formula & symmetry & case & theory & result \\
\hline
zircon-type LaVO$_4$ & - & Cl$_{\mathrm{O}}$ defect & r²SCAN with HSE06 band edges & unpaired electrons (charge +1) 0.00; unpaired electrons (charge 0) 1 \\
LiEuSb & Pnma & (001) surface, ending in Eu over Sb & r²SCAN+rVV10 & surface energy 0.90 J/m2 \\